Computed values

At the r²SCAN+rVV10 level, monoclinic (P21/c) Hf0.5Zr0.5O2 with W on 12.5% of the cation sites and compensating vacancies on 6.25% of the cation sites (stress-free, one quasi-random Zr14Hf12W4O64 cell) shows a mean strain-clamped static permittivity, electronic plus ionic of 19.3, a smallest principal component of the clamped static dielectric tensor of 16.8, an intermediate principal clamped static permittivity ε^S of 19.9 and a largest eigenvalue of the static dielectric tensor at fixed strain of 21.1. According to HSE06 hybrid DFT, Ta-doped polar orthorhombic (Pca2_1) ZrO2 with Ta on 12.5% of the cation sites and compensating vacancies on 3.12% of the cation sites (no applied stress, one SQS realization with cell contents Zr27Ta4O64) has a mean strain-clamped static permittivity, electronic plus ionic of 27.0, a clamped static relative permittivity along a (long axis) of 21.9, a static dielectric constant along b at fixed strain of 28.7 and a static dielectric constant along the polar c axis at fixed strain of 30.3. At the r²SCAN+rVV10 level, iron-doped HfO2, monoclinic P21/c polymorph, 6.25% cation-site substitution, 1.56% of O sites vacant as compensation (no applied stress, one SQS realization with cell contents Hf30Fe2O63) shows a mean strain-clamped static permittivity, electronic plus ionic of 17.6, a smallest principal component of the clamped static dielectric tensor of 14.9, an intermediate principal clamped static permittivity ε^S of 18.4 and a largest eigenvalue of the static dielectric tensor at fixed strain of 19.6. At the GGA-PBEsol level, barium-doped tetragonal Hf0.5Zr0.5O2 (space group P42/nmc) with Ba on 9.38% of its cation sites and compensating vacancies on 4.69% of its O sites (no applied stress, one SQS realization with cell contents Zr15Hf14Ba3O61) (remark: the same calculation in r2SCAN+rVV10 missed its lab check; the tetragonal cell is distorted, and is tetragonal only on average) shows a mean strain-clamped static permittivity, electronic plus ionic of 32.0, a smallest principal component of the clamped static dielectric tensor of 27.6, an intermediate principal clamped static permittivity ε^S of 31.3 and a largest eigenvalue of the static dielectric tensor at fixed strain of 37.0. At the GGA-PBEsol level, the Ruddlesden-Popper phase Sr5Ti4O13 ((001) film at +0.5% biaxial strain, space group Cc, the ideal Ruddlesden-Popper cell's axes a ≤ b, single domain at 0 K and fixed strain) (remark: the same calculation in r2SCAN+rVV10 missed its lab check; functionals disagree on whether it's polar; the cell is polar, so this may be a frozen ferroelectric's response) shows a mean static relative permittivity of 235, a total (electronic + ionic) out-of-plane dielectric constant of 47.1, a static dielectric constant along a of 329, a static dielectric constant along b of 329 and a static permittivity parallel to the c axis of 47.1. At the DFT-LDA level, TiO2 anatase (monodomain C2/m phase under (101) epitaxial strain of -1%, referred to ideal anatase axes, fixed-strain response at 0 K) (remark: the same calculation in r2SCAN+rVV10 missed its lab check) shows a mean static relative permittivity of 43.0, a total (electronic + ionic) out-of-plane dielectric constant of 55.0, a static dielectric constant along a of 57.1, a static dielectric constant along b of 45.4 and a static permittivity parallel to the c axis of 26.6. According to r2SCAN meta-GGA, monoclinic (P21/c) ZrO2 with Tm on 18.8% of the cation sites and compensating vacancies on 4.69% of the O sites (stress-free, one quasi-random Zr26Tm6O61 cell) (remark: the monoclinic phase is strongly distorted) has a mean strain-clamped static permittivity, electronic plus ionic of 20.1, a smallest principal component of the clamped static dielectric tensor of 18.0, an intermediate principal clamped static permittivity ε^S of 20.5 and a largest eigenvalue of the static dielectric tensor at fixed strain of 21.8. According to GGA-PBEsol, Ce-alloyed polar Pca2₁ Hf0.5Zr0.5O2 with Ce on 6.25% of cation sites ((001) film, -3% biaxial strain, one Hf15Zr15Ce2O64 SQS) (remark: not checked against measurements) has a mean strain-clamped static permittivity, electronic plus ionic of 23.4, an out-of-plane static dielectric constant at fixed strain of 25.6, a mean high-frequency relative permittivity of 5.52, a clamped static relative permittivity along a (long axis) of 20.3, a static dielectric constant along b at fixed strain of 24.3 and a static dielectric constant along the polar c axis at fixed strain of 25.6. According to DFT-LDA, the polar Pca2₁ phase of Hf0.5Zr0.5O2 with 6.25 cat.% Y and compensating vacancies on 1.56% of O sites (no applied stress, one SQS realization with cell contents Hf15Zr15Y2O63) has a mean strain-clamped static permittivity, electronic plus ionic of 22.8, a clamped static relative permittivity along a (long axis) of 19.9, a static dielectric constant along b at fixed strain of 24.4 and a static dielectric constant along the polar c axis at fixed strain of 24.2. According to GGA-PBEsol, anatase TiO2 ((001) film strained 50% of the way to the lattice of LaNiO3, space group I41/amd, the ideal anatase cell's axes a ≤ b, single domain at 0 K and fixed strain) (remark: the same calculation in r2SCAN+rVV10 missed its lab check) has a mean static relative permittivity of 55.8, a total (electronic + ionic) out-of-plane dielectric constant of 29.5, a static dielectric constant along a of 69.0, a static dielectric constant along b of 69.0 and a static permittivity parallel to the c axis of 29.5. At the r2SCAN meta-GGA level, aluminum-doped ZrO2, monoclinic P21/c polymorph, 6.25% cation-site substitution, 1.56% of O sites vacant as compensation (lattice-matched to the polar phase's (001) plane under -2% biaxial strain, own minimum-energy orientation, cation disorder from a single Zr30Al2O63 SQS) (remark: not checked against measurements) shows a mean strain-clamped static permittivity, electronic plus ionic of 19.0, an out-of-plane static permittivity at fixed strain, long axis along the film normal and twofold axis in plane of 16.4, a mean high-frequency relative permittivity of 4.76, a smallest principal component of the clamped static dielectric tensor of 15.9, an intermediate principal clamped static permittivity ε^S of 19.8 and a largest eigenvalue of the static dielectric tensor at fixed strain of 21.3. At the r²SCAN+rVV10 level, HfO2:Sn (6.25 cat%) in the monoclinic P21/c phase (no applied stress, one SQS realization with cell contents Hf30Sn2O64) shows a mean strain-clamped static permittivity, electronic plus ionic of 17.2, a smallest principal component of the clamped static dielectric tensor of 14.1, an intermediate principal clamped static permittivity ε^S of 17.9 and a largest eigenvalue of the static dielectric tensor at fixed strain of 19.5. According to GGA-PBEsol, the perovskite modification of SrHfO3 (epitaxial (001) film at -1% misfit strain, P21/m symmetry, a_pc ≤ b_pc, single-domain state at 0 K, strain held fixed) (remark: not checked against measurements) has a mean static relative permittivity of 28.3, a total (electronic + ionic) out-of-plane dielectric constant of 31.3, a static dielectric constant along a of 25.6, a static dielectric constant along b of 28.0 and a static permittivity parallel to the c axis of 31.3. At the DFT-LDA level, Ta/N co-substituted tetragonal HfO2 of space group P42/nmc, with Ta on 6.25% of cation sites and N on 3.12% of anion sites (no applied stress, one SQS realization with cell contents Hf30Ta2O62N2) (remark: the same calculation in r2SCAN+rVV10 missed its lab check; the tetragonal cell is distorted, and is tetragonal only on average) shows a mean strain-clamped static permittivity, electronic plus ionic of 39.7, a smallest principal component of the clamped static dielectric tensor of 19.4, an intermediate principal clamped static permittivity ε^S of 41.0 and a largest eigenvalue of the static dielectric tensor at fixed strain of 58.7. At the GGA-PBEsol level, anatase TiO2 with 1 In for Ti and 1 Cl for O in 8 formula units (lowest arrangement found, stress-free, space group Cm, the ideal anatase cell's axes a ≤ b, single domain at 0 K and fixed strain) (remark: the same calculation in r2SCAN+rVV10 missed its lab check; functionals give different forms of the anatase cell; a very soft mode makes the permittivity uncertain along one axis; functionals disagree on how polar it is; its symmetry isn't settled) shows a mean static relative permittivity of 23.8, a static dielectric constant along a of 35.4, a static dielectric constant along b of 16.7 and a static permittivity parallel to the c axis of 19.2. At the r²SCAN+rVV10 level, tetragonal (P42/nmc) Hf0.25Zr0.75O2 with uncompensated vacancies on 4.69% of the O sites (stress-free, one quasi-random Zr24Hf8O61 cell) (remark: this method missed its lab check) shows a mean strain-clamped static permittivity, electronic plus ionic of 53.2, a smallest principal component of the clamped static dielectric tensor of 18.6, an intermediate principal clamped static permittivity ε^S of 69.3 and a largest eigenvalue of the static dielectric tensor at fixed strain of 71.8. At the GGA-PBEsol level, t-phase ZrO2 (space group P42/nmc) with 6.25 cation% Ce (lattice-matched to the polar phase's (111) plane under +3% biaxial strain, own minimum-energy orientation, cation disorder from a single Zr30Ce2O64 SQS) (remark: the same calculation in r2SCAN+rVV10 missed its lab check; the tetragonal cell is distorted, and is tetragonal only on average) shows a mean strain-clamped static permittivity, electronic plus ionic of 32.5, a static ε^S_33 in the film frame, fourfold axis at ~55° to the film normal of 28.1, a smallest principal component of the clamped static dielectric tensor of 22.5, an intermediate principal clamped static permittivity ε^S of 32.9 and a largest eigenvalue of the static dielectric tensor at fixed strain of 42.1. At the r2SCAN meta-GGA level, tetragonal (P42/nmc) Hf0.5Zr0.5O2 (clamped to the polar phase's (101) plane at -1% biaxial strain, in its own lowest orientation, one quasi-random Hf16Zr16O64 cell) (remark: the same calculation in r2SCAN+rVV10 missed its lab check) shows a mean strain-clamped static permittivity, electronic plus ionic of 59.5, a static ε^S_33 in the film frame, fourfold axis at ~45° to the film normal of 55.1, a smallest principal component of the clamped static dielectric tensor of 17.4, an intermediate principal clamped static permittivity ε^S of 73.9 and a largest eigenvalue of the static dielectric tensor at fixed strain of 87.4. At the r²SCAN+rVV10 level, yttrium-doped tetragonal Hf0.5Zr0.5O2 (space group P42/nmc) with Y on 6.25% of its cation sites and compensating vacancies on 1.56% of its O sites (lattice-matched to the polar phase's (001) plane under +1% biaxial strain, own minimum-energy orientation, cation disorder from a single Hf15Zr15Y2O63 SQS) (remark: this method missed its lab check; the tetragonal cell is distorted, and is tetragonal only on average) shows a mean strain-clamped static permittivity, electronic plus ionic of 41.9, a static relative permittivity perpendicular to the film plane, strain held fixed, 4-fold axis lying in the plane of 50.6, a smallest principal component of the clamped static dielectric tensor of 20.8, an intermediate principal clamped static permittivity ε^S of 34.0 and a largest eigenvalue of the static dielectric tensor at fixed strain of 70.8. According to r2SCAN meta-GGA, polar orthorhombic (Pca21) Hf0.5Zr0.5O2 with Mg on 3.12% of the cation sites, compensating vacancies on 1.56% of the O sites and uncompensated vacancies on 3.12% of the O sites (stress-free, one quasi-random Zr16Hf15MgO61 cell) (remark: not checked against measurements) has a mean strain-clamped static permittivity, electronic plus ionic of 24.7, a mean high-frequency relative permittivity of 5.14, a clamped static relative permittivity along a (long axis) of 21.0, a static dielectric constant along b at fixed strain of 26.3 and a static dielectric constant along the polar c axis at fixed strain of 26.9. At the DFT-LDA level, monoclinic P21/c ZrO2 with 6.25% anion-site N doping and 3.12% of O sites vacant for charge compensation (fully relaxed Zr32O58N4 supercell) shows a mean strain-clamped static permittivity, electronic plus ionic of 19.4, a smallest principal component of the clamped static dielectric tensor of 17.0, an intermediate principal clamped static permittivity ε^S of 20.0 and a largest eigenvalue of the static dielectric tensor at fixed strain of 21.1. According to DFT-LDA, anatase-phase TiO2 with 1 Be substituted for Ti and 2 H inserted interstitially in a cell of 8 formula units (most stable configuration found, cell and ions fully relaxed, P1 symmetry, ideal anatase axes (a ≤ b), single-domain response at fixed strain, T = 0 K) (remark: the same calculation in r2SCAN+rVV10 missed its lab check) has a mean static relative permittivity of 32.8, a static dielectric constant along a of 33.6, a static dielectric constant along b of 42.0 and a static permittivity parallel to the c axis of 22.7. At the GGA-PBEsol level, tetragonal (P42/nmc) Hf0.5Zr0.5O2 with Sr on 9.38% of the cation sites and compensating vacancies on 4.69% of the O sites (stress-free, one quasi-random Zr15Hf14Sr3O61 cell) (remark: the same calculation in r2SCAN+rVV10 missed its lab check; the tetragonal cell is distorted, and is tetragonal only on average; the cell is held, and may deform if free; nearer to cubic than to tetragonal) shows a mean strain-clamped static permittivity, electronic plus ionic of 36.5, a smallest principal component of the clamped static dielectric tensor of 27.1, an intermediate principal clamped static permittivity ε^S of 33.6 and a largest eigenvalue of the static dielectric tensor at fixed strain of 48.7. According to DFT-LDA, Ti-alloyed polar Pca2₁ Hf0.5Zr0.5O2 with Ti on 6.25% of cation sites ((111) film, +1% biaxial strain, one Hf15Zr15Ti2O64 SQS) (remark: not checked against measurements) has a mean strain-clamped static permittivity, electronic plus ionic of 26.1, an out-of-plane static dielectric constant at fixed strain of 24.8, a mean high-frequency relative permittivity of 5.47, a clamped static relative permittivity along a (long axis) of 22.5, a static dielectric constant along b at fixed strain of 29.1 and a static dielectric constant along the polar c axis at fixed strain of 26.8. At the r2SCAN meta-GGA level, Ce-alloyed polar Pca2₁ ZrO2 with Ce on 12.5% of cation sites ((001) film, -2% biaxial strain, one Zr28Ce4O64 SQS) (remark: not checked against measurements) shows a mean strain-clamped static permittivity, electronic plus ionic of 27.0, an out-of-plane static dielectric constant at fixed strain of 31.4, a mean high-frequency relative permittivity of 5.29, a clamped static relative permittivity along a (long axis) of 22.5, a static dielectric constant along b at fixed strain of 27.0 and a static dielectric constant along the polar c axis at fixed strain of 31.4. According to GGA-PBEsol, rutile TiO2 with 1 Mg for Ti and 1 O vacancy in 8 formula units (lowest arrangement found, (110) film clamped to the lattice of SnO2, space group P1, the ideal rutile cell's axes a ≤ b, single domain at 0 K and fixed strain) (remark: the same calculation in r2SCAN+rVV10 missed its lab check; for one orientation of the dopants; the cell is polar, so this may be a frozen ferroelectric's response; undoped rutile TiO2 comes out much too soft) has a mean static relative permittivity of 37.9, a total (electronic + ionic) out-of-plane dielectric constant of 33.1, a static dielectric constant along a of 39.6, a static dielectric constant along b of 46.5 and a static permittivity parallel to the c axis of 27.7. According to r²SCAN+rVV10, magnesium-doped HfO2, monoclinic P21/c polymorph, 3.12% cation-site substitution, 1.56% of O sites vacant as compensation (lattice-matched to the polar phase's (111) plane under +2% biaxial strain, own minimum-energy orientation, cation disorder from a single Hf31MgO63 SQS) (remark: not checked against measurements) has a mean strain-clamped static permittivity, electronic plus ionic of 18.0, a static ε^S_33 in the film frame, long axis at ~55° and twofold axis at ~55° to the film normal, normal within the obtuse monoclinic angle of 19.2, a mean high-frequency relative permittivity of 4.64, a smallest principal component of the clamped static dielectric tensor of 15.3, an intermediate principal clamped static permittivity ε^S of 19.1 and a largest eigenvalue of the static dielectric tensor at fixed strain of 19.7. At the GGA-PBEsol level, scandium-doped tetragonal Hf0.25Zr0.75O2 (space group P42/nmc) with Sc on 6.25% of its cation sites and compensating vacancies on 1.56% of its O sites (no applied stress, one SQS realization with cell contents Zr23Hf7Sc2O63) (remark: the same calculation in r2SCAN+rVV10 missed its lab check) shows a mean strain-clamped static permittivity, electronic plus ionic of 49.3, a smallest principal component of the clamped static dielectric tensor of 20.6, an intermediate principal clamped static permittivity ε^S of 62.7 and a largest eigenvalue of the static dielectric tensor at fixed strain of 64.5. At the DFT-LDA level, polar orthorhombic (Pca21) ZrO2 with Al on 6.25% of the cation sites, Ce on 3.12% of the cation sites and compensating vacancies on 1.56% of the O sites (stress-free, one quasi-random Zr29Al2CeO63 cell) shows a mean strain-clamped static permittivity, electronic plus ionic of 27.1, a clamped static relative permittivity along a (long axis) of 21.6, a static dielectric constant along b at fixed strain of 27.7 and a static dielectric constant along the polar c axis at fixed strain of 31.9. According to r²SCAN+rVV10 with PBEsol's Born charges and ε∞, rutile-phase TiO2 doped substitutionally with 1 Al in place of Ti and interstitially with 1 H per 8 formula units (SnO2-clamped (110) epitaxial film, most stable arrangement identified, space group P1, ideal rutile axis convention with a ≤ b, fixed-strain monodomain values at 0 K) (remark: this method missed its lab check; the cell is polar, so this may be a frozen ferroelectric's response; undoped rutile TiO2 comes out much too soft) has a mean static relative permittivity of 54.9, a total (electronic + ionic) out-of-plane dielectric constant of 54.1, a static dielectric constant along a of 60.7, a static dielectric constant along b of 52.0 and a static permittivity parallel to the c axis of 52.0. According to HSE06 hybrid DFT, (Ba, Ta) co-doped monoclinic ZrO2 (P21/c) with 3.12% Ba and 6.25% Ta on the cation sites (no applied stress, one SQS realization with cell contents Zr29Ta2BaO64) has a mean strain-clamped static permittivity, electronic plus ionic of 20.9, a smallest principal component of the clamped static dielectric tensor of 17.2, an intermediate principal clamped static permittivity ε^S of 22.0 and a largest eigenvalue of the static dielectric tensor at fixed strain of 23.5. According to r²SCAN+rVV10, orthorhombic Pca2₁ HfO2 with Zr on 75% of cation sites, the dopants ordered in consecutive neighbouring cation planes perpendicular to the polar phase's b axis (fully relaxed Zr24Hf8O64 supercell) has a mean strain-clamped static permittivity, electronic plus ionic of 23.9, a clamped static relative permittivity along a (long axis) of 20.7, a static dielectric constant along b at fixed strain of 25.8 and a static dielectric constant along the polar c axis at fixed strain of 25.3.